Computed values

crystal & symmetry & case & theory & remark & surface energy [J/m2] \\
\hline
Mg-Zr-Ir compound MgZr2Ir3 & P4/mmm & (110) slab, slab thickness = 9.3 Å & rMS-RPBEl & doubtful: it includes the strain energy of another functional's geometry & 1.57 \\
Ca-Cu-In compound CaCuIn & P-62m & (10-10) slab, slab thickness = 19.1 Å & HSE & doubtful: it includes the strain energy of another functional's geometry & 0.88 \\
CuHgO2 & C2/m & (010) surface, 9.0 Å film & MACE-MPA-0 (machine-learned potential) & - & 0.98 \\
indium gallium antimonide InGa4Sb5 & Imm2 & (100) slab, slab thickness = 8.8 Å & r²SCAN & - & 0.53 \\
Yb-Ni-Ga compound YbNiGa & Pnma & (001) slab, slab thickness = 7.3 Å & HSE & doubtful: it includes the strain energy of another functional's geometry & 1.08 \\
Ta-Pt compound TaPt & Pmma & (001) slab, slab thickness = 9.9 Å & r²SCAN+SOC & - & 2.47 \\
Cs5HBr4 (001) & I4/mmm & slab thickness = 17.6 Å & HSE & - & 0.08 \\
Nb-Pd compound NbPd2 & I4/mmm & (110) slab, slab thickness = 11.8 Å & optB88-vdW & doubtful: it includes the strain energy of another functional's geometry & 1.88 \\
U-Pt-In compound U2Pt2In & P4/mbm & (100) slab, slab thickness = 11.5 Å & PBEsol+D3(BJ)-ATM & not the ground state & 2.48 \\
Ag-Cu compound AgCu2 & I4/mmm & (110) slab, slab thickness = 5.7 Å & EAM (force field) & - & 1.15 \\
Au3Sn2Bi2 & C2/m & (110) surface, 8.1 Å film & r²SCAN+SOC & doubtful: it includes the strain energy of another functional's geometry & 0.49 \\
BaAg2Bi2 & P4/nmm & (100) surface, 7.4 Å film & SevenNet-0 (machine-learned potential) & - & 0.31 \\
strontium calcium chromium oxide SrCaCr2O8 & I-4m2 & (100) slab, slab thickness = 3.7 Å & GGA-PBEsol & - & 0.32 \\
Ti-V-Al compound TiVAl2 & I4/mmm & (100) slab, slab thickness = 11.6 Å & r²SCAN+D3(BJ)-ATM & - & 2.16 \\
yttrium cobalt manganese oxide Y2CoMnO6 & P2_1/c & (010) slab, slab thickness = 8.3 Å & r²SCAN+rVV10 & doubtful: it includes the strain energy of another functional's geometry & 1.79 \\
Cs2PoI6 (111) & Fm-3m & slab thickness = 13.5 Å & r²SCAN & - & 0.06 \\